Formula & Symmetry & System & Functional & Remark & Result \\
\hline
α-cristobalite SiO2(101) with 4.9 OCH3 per 100 Å² & - & etch step (*O)3Si(OCH3) + HCl(g) → (*O)3SiCl + CH3OH(g) (HCl replacing OCH3), 1.63 nm² cell & r2SCAN+rVV10 & - & ΔE_ZPE, adsorbed reactant to TS 0.10 eV; ZPE correction to E_TS (referenced to the separated reactants) 0.15 eV; ΔZPE for reactant adsorption 0.06 eV; zero-point contribution to ΔE_rxn from separated reactants to separated products 0.08 eV \\
unpassivated silicon (100) in the p(2×2) tilted-dimer structure & - & C atom (in C4H12NSi; bonded to 2 H, N and C; one of 2 alike) of reacted SiH2(NEt2)2 (split into C4H12NSi (on Si) and C4H10N (on Si)), coverage 0.42 per nm² & HSE06 ΔSCF on r2SCAN+rVV10 geometries & its lab check passed, but had no case like this; other products may be lower & C 1s binding energy (referenced to the vacuum level of the adsorbate-free surface, calibrated to one measured line) 291.18 eV \\
arsenic substituting for silicon at the (211) twin boundary in C11b MoSi2 & - & substituting on the most open Si site, one solute atom per 0.85 nm² & DFT (r2SCAN) & not checked against measurements & E_seg vs. substitutional solute in bulk MoSi2 (E_seg < 0: segregation favored) -0.44 eV \\
clean (001) face of HfO2 in the monoclinic phase & - & surface O atom (bonded to 2 Hf, and to Ta of the adsorbate; 0.3 Å below the adsorbate-free surface's top heavy atom) beside intact adsorbed TaCl5, coverage 0.95 per nm² & HSE06 ΔSCF on r2SCAN+rVV10 geometries & its lab check passed, but had no case like this; the surface is metastable, as it has a lower form; at best metastable, as a reacted form is lower & O 1s binding energy (referenced to the vacuum level of the adsorbate-free surface, calibrated to one measured line) 536.58 eV; binding energy offset of the oxygen 1s photoemission peak from the substrate's own peak 0.53 eV \\
N on Si's site near the interface of pseudomorphic Si0.75Ge0.25 on Si(001) & - & 3.7 Å into the Si from interface 1, at a site bonded to 4 Si & hybrid DFT (HSE06) & one site in one model; this method missed its lab check & isotropic HFCC (29Si) of the atom with the largest spin population, charge state 0 -244.7 MHz \\
zinc-blende AlAs & F-43m & vacancy of As next to interstitial H, charge 0, C2v symmetry, local vibrational mode: the 3rd highest of 7, a bend or wag of H across its bonds to Al and Al & DFT (r2SCAN) & the cell may be too small; may depend on the cell's size and k-points & harmonic frequency ω 683 cm-1; harmonic vibrational frequency of the deuterated defect (H → D) 493 cm-1 \\
wurtzite AlN & P63mc & Y on Al's site next to a vacancy of N, charge -1, spin 1, about Cs symmetry, nucleus: Al with 3 N at 1.90 to 1.95 Å, 2.85 Å from the atom with the most spin & DD-PBE0 on HSE06 geometries & the ground state is unsure & ²⁷Al nuclear quadrupole coupling constant (NQCC) 5.21 MHz; site spin magnetisation (Voronoi-cell integration) 0.280 electrons \\
zinc-blende Si0.5Ge0.5 & - & Sb_Si-P_Ge pair, an ordered alloy, charge +1, spin 1/2, about C3v symmetry, nucleus: Ge with 4 Si at 2.39 to 2.40 Å, 8.19 Å from the atom with the most spin, mean of 3 alike & PBEsol on HSE06 geometries & the isotropic part lacks core polarization & ⁷³Ge isotropic HF parameter a -13.7 MHz; ⁷³Ge axial hyperfine parameter b (defined by A∥ = a + 2b) -0.48 MHz \\
cation-codoped polar orthorhombic HfO2 containing Al (3.12% of cation sites) and P (3.12% of cation sites) & - & stress-free, one quasi-random Hf30AlPO64 cell, uniform polarization reversal with the polar and spacer layers swapping roles & r2SCAN+rVV10 & a more distorted form of the stress-free polar phase is lower; another path to the same state is lower & transition-state volume per cation 35.52 Å³; calculated E_g (at the transition state) 4.8 eV \\
amorphous In-Ga-Zn oxide (In:Ga:Zn = 3:2:1) & - & O atom (bonded to 3 In and 1 Ga; 3.69 Å from the defect) at interstitial H (charge +1; as a hydroxyl; nearest metals In at 2.4 Å, In at 2.6 Å, Ga at 3.0 Å, In at 3.1 Å and In at 3.3 Å) & DFT (r2SCAN) & such values missed their lab check; a learned potential made the glass & electric quadrupole coupling constant C_Q of the O-17 nucleus 2.45 MHz; asymmetry parameter η of the electric field gradient tensor 0.76 \\
amorphous Si2N2O with 1.7 NH2, 3.4 OH and 3.4 NH per nm² & - & etch step (*NH)2(*O)Si(OH) + H2O(g) + H2O(g) → (*NH)2Si(OH)2 + *OH + H2O(g) (H2O breaking the Si-O back bond, with a second H2O as the proton's relay), at the Si that starts bonded to O at 1.62, O at 1.66, N at 1.70 and N at 1.73 Å, whose 1.66 Å bond breaks, 1.18 nm² cell & transition-state theory on HSE06-D3(BJ)//r2SCAN+rVV10 & r2SCAN+rVV10 missed its lab check on barriers; its edge-sharing tetrahedra may be unusually reactive; one patch of a glass that a learned potential made; one site of one small amorphous model; the surface is metastable, as it has a lower form & log10 of the forward rate constant (s⁻¹) at 25 °C, starting from the adsorbed reactant -28.3; log10 of the forward rate constant (s⁻¹) at 250 °C, starting from the adsorbed reactant -11.2; log10 of the forward rate constant (s⁻¹) at 600 °C, starting from the adsorbed reactant -2.1 \\
Ga diffusion along the Σ5 (210)[001] symmetric tilt grain boundary in fcc Rh & - & - & DFT (r2SCAN) & this method missed its lab check & Ga–V pair migration energy along [001] (Rh sites) 1.17 eV; Ga–V pair migration energy along [1-20] (Rh sites) 1.45 eV; gallium interstitial or interstitialcy migration barrier in the [001] direction 1.17 eV; gallium interstitial or interstitialcy migration barrier in the [1-20] direction 1.72 eV \\
GaN(10-10) with adsorbed NH2 (one per top Ga) and H (one per top N) & - & reaction N-H* + Ga(NMe2)3 → N-Ga(NMe2)2* + HNMe2 (first ligand exchange), 0.99 nm² cell & HSE06-D3(BJ)//r2SCAN+rVV10 & r2SCAN+rVV10 missed its lab check on barriers; the path ends above the lowest product, and the step's own rise may be far lower & energetic span of the reaction path, desorption included (largest rise from any state to a later one) 1.85 eV \\
otherwise pristine InAs(001)-(2×4)β2 & - & reaction AsH2C(CH3)3(g) + Cl* → AsHC(CH3)3* + HCl(g) (exchange with a surface group; the molecule's H atom bonds to the surface group's Cl atom, and the rest of the molecule stays on the surface) at a surface In atom at the trench's edge, a neighbouring As bears H, 2.96 nm² cell & HSE06-D3(BJ)//r2SCAN+rVV10 & not checked against measurements; a lower path may exist; the saddle may be that of another motion & activation energy from the adsorbed state 1.37 eV; saddle-point energy relative to the separated reactants 0.06 eV; barrier for the back reaction of the adsorbed products 0.01 eV; energetic span of the reaction path, desorption included (largest rise from any state to a later one) 1.99 eV \\
Si_Zn-doped MgZnO2 (Pmc2_1, 3.12% of Zn sites, 6.6×10^20 cm^-3) & - & ordered alloy, periodic array of neutral dopants, at the undoped r2SCAN lattice, no spin-orbit coupling & DFT (r2SCAN) & not checked against measurements & VBM energy of the doped crystal relative to the pristine VBM, after alignment at the host cores 0.013 eV; Bloch character retained by the valence band edge 89 %; fraction of the valence band edge state on silicon 0.0 %; dopant-induced CB edge shift (host-core reference) -0.088 eV; spectral weight retained by the conduction band edge 98 %; Si-projected weight of the conduction-band edge 0.7 % \\
the reaction TiCl4* → TiCl3* + Cl* on Si-terminated C54-TiSi2(111) precovered with 5.9 I per nm² & - & 1.36 nm² cell & harmonic transition-state theory on rev-vdW-DF2 & this method missed its lab check on clean surfaces' barriers; the layer has a lower arrangement that the search missed; only an estimate, as no saddle converged; may be too fast, as any rise to the separated fragments isn't counted & 200 °C forward rate constant, log10(k/s⁻¹) 5.8; 300 °C forward rate constant, log10(k/s⁻¹) 6.8; 400 °C forward rate constant, log10(k/s⁻¹) 7.5 \\
ferroelectric LiTaO3 & - & F_i defect, with the pure elements as reservoirs & hybrid DFT (HSE06) & a lower state may be missing; not checked against measurements & midgap formation energy -0.23 eV \\
cubic BAs & - & H_i-V_As pair, charge +1, C3v symmetry, local vibrational mode: the 3rd highest of 3 found about its light atoms, mostly of atoms other than the defect's H, in a phonon gap & DFT (r2SCAN) & its lab check passed, but had no case like this & change in harmonic wavenumber upon deuteration at the defect's H site -16.6 cm-1; H/D wavenumber ratio in the harmonic approximation on deuteration of the defect 1.035; harmonic isotope shift for ¹¹B → ¹⁰B at a B atom 1.20 Å from the defect's H 18.8 cm-1 \\
the reaction Ir(Me-amd)(CO)2* → Ir(CO)2* + Me-amd* on Ir(111) precovered with 15.5 Zn per nm² & - & 1.61 nm² cell, Me-amd: N,N'-dimethylacetamidinate & harmonic transition-state theory on rev-vdW-DF2 & this method missed its lab check on clean surfaces' barriers; DFT didn't follow the whole path; may be too fast, as any rise to the separated fragments isn't counted & 200 °C forward rate constant, log10(k/s⁻¹) 8.6; 300 °C forward rate constant, log10(k/s⁻¹) 9.3; 400 °C forward rate constant, log10(k/s⁻¹) 9.8; log10 of the reactive sticking probability at 300 °C -0.1 \\
Si3H8(ads) → SiH3SiH2SiH2(ads) + H(ads) on acac-precovered (2.6 nm⁻²) Co/Si-terminated CoSi(100) & - & 1.56 nm² cell, acac: acetylacetonate & optB88-vdW//rev-vdW-DF2 & the same calculation in rev-vdW-DF2 missed its lab check on clean surfaces' barriers; the clean surface's cell may differ in width; the clean surface's value is doubtful & ΔE_TS relative to the clean surface (gas-phase reference for both) 2.09 eV \\
H_i defect in amorphous In-Sn oxide, cation ratio In:Sn = 9:1 & - & mean over samples & HISS & a learned potential made the glass; not checked against measurements & (+1/-1) CTL below the CBM (minimum-energy site for each charge, hydridic H only at -1) -1.10 eV \\
(V_O + Cl) complex near the SiO2/Si0.75Ge0.25(001) interface with Si0.75Ge0.25 coherently strained to Si & - & 0.3 Å into the Si0.75Ge0.25 from interface 1 & hybrid DFT (HSE06) & one site in one model; a metastable level; this method missed its lab check & trap energy E_T − E_V for the 0/-1 transition, with respect to the Si0.75Ge0.25 valence band 0.78 eV \\
amorphous oxide of In and Ga in the atomic ratio 1:1 & - & Ga atom (bonded to 4 O; 3.95 Å from the defect) at an O vacancy holding one H (charge -1; as H on metal; the missing O was bonded to 3 In and 1 Ga; nearest metals In at 1.6 Å, Ga at 1.7 Å, In at 2.4 Å, In at 2.4 Å and Ga at 3.6 Å) & DFT (r2SCAN) & such values missed their lab check; a learned potential made the glass; metals trap two of the electrons, and in HSE06 such forms are almost never as stable as charge +1 & ⁷¹Ga quadrupolar coupling constant C_Q 16.3 MHz; asymmetry parameter η of the electric field gradient tensor 0.76 \\
pristine Ru(0001) & - & band of the C-H stretch of CH bonded to two C and Ru (7 modes per cell) at the reacting site after the step RuCp2 → C10H9Ru* + H* (RuCp2 dissociates at a C-H bond of a ring), 1.0 nm² cell & rev-vdW-DF2 & not checked against measurements; the product may have lower forms & surface-normal component of the infrared intensity per cell 4.2 km/mol \\
antipolar orthorhombic (Pbca) ZrO2 with In on 6.25% of the cation sites and compensating vacancies on 1.56% of the O sites & - & clamped to the polar phase's (001) plane at -2% biaxial strain, in its own lowest orientation, one quasi-random Zr30In2O63 cell & DFT (r2SCAN) & not checked against measurements & shortest pseudocubic lattice parameter 4.978 Å; middle pseudocubic lattice parameter 5.180 Å; longest pseudocubic lattice parameter 5.280 Å \\
bare InN(10-10) & - & reaction SiH4(g) → SiH3* + H* (dissociative adsorption; SiH3 goes to the In atom and H to the N atom) at two top atoms that face each other across a trough (bare In and bare N), 1.61 nm² cell & RPBE//r2SCAN+rVV10 & r2SCAN+rVV10 missed its lab check on barriers; a lower path may exist; other bonds change too; the product isn't quite the equation's & E_a,rev 0.99 eV \\
zinc-blende GaAs & F-43m & interstitial Ti, charge +1, 3 unpaired electrons, no free-carrier scattering & PBEsol (partly with r2SCAN force constants) + T-matrix and Boltzmann transport & the same calculation in r2SCAN missed its lab check on dopants that give free carriers; the defect's scattering is probably a little low; leaves out scattering by the defect's spin or reorientation & κ_ph (T = 300 K, n_def = 1 × 10¹⁷ cm⁻³) 35.9 W/(m K); phonon heat conductivity for 1 × 10¹⁸ defects per cubic centimetre at 300 K 35.7 W/(m K); lattice heat conductivity for 1 × 10¹⁹ defects per cubic centimeter at 300 K 33.7 W/(m K); k_ph (300 K, defect conc. 1e20 cm⁻³) 24.3 W/(m K); lattice thermal conductivity at 300 K for a defect concentration of 1 × 10²¹ cm⁻³ 11.6 W/(m K) \\
RhAl & Pm-3m & Cr migration by the vacancy mechanism, on Al's site, paired with a vacancy of Al & optB86b-vdW on r2SCAN geometries & not checked against measurements; activation energies built on it missed their lab check & 3D migration barrier 2.83 eV; peak energy of the highest impurity–vacancy exchange step, measured from the most strongly bound impurity–vacancy pair 2.83 eV \\
amorphous oxide of In and Ga in the atomic ratio 3:1 & - & O atom (bonded to 3 In and 1 Ga at 2.05 to 2.24 Å), defect-free, quenched sample 5 & HSE06 on r2SCAN geometries & such values missed their lab check; a learned potential made the glass & electric quadrupole coupling constant C_Q of the O-17 nucleus 1.53 MHz \\
cubic ScAl & Pm-3m & Sb diffusing by the vacancy mechanism, on Al's site, paired with a vacancy of Al & DFT (r2SCAN) & this method missed its lab check; the whole cell distorts, so it may depend on the cell's size; an upper bound & activation energy of diffusion at a fixed vacancy concentration 2.29 eV \\
transition state in the aqueous cleavage of the Si-O bond of Si(CH3)(OH)2-OSiH3 (a cluster model of a low-k organosilicate) by water & - & 1 further explicit water, in pure water, direct path with no adduct; at this point: Si-O forms, Si-O breaks and 2 H transfers & ωB97M-V/SMD//B3LYP-D4 & - & Wiberg bond order (WBO) of the silicon–oxygen bond to the leaving group 0.45; central Si atomic charge (IAO) 1.78 e; leaving O atom charge (IAO) -1.00 e; Wiberg bond index of the forming Si–O bond 0.58 \\
beta-Ga2O3 & - & In_Ga-Fe_Ga pair, charge +1, spin 2, on the Ga site with 6 O at a mean 2.00 Å and the Ga site with 6 O at a mean 2.00 Å, about C1 symmetry, nucleus: O with 1 Fe at 1.82 Å, 1 Ga at 1.89 Å and 1 In at 2.17 Å, 1.82 Å from the atom with the most spin & DD-PBE0 on HSE06 geometries & the ground state is unsure & a_iso(¹⁷O) -7.25 MHz; electron–nuclear dipolar coupling constant T for ¹⁷O (A∥ = A_iso + 2T) 4.63 MHz; electric quadrupole interaction constant eQV_zz/h of O-17 -5.93 MHz; site spin magnetisation (Voronoi-cell integration) 0.026 electrons \\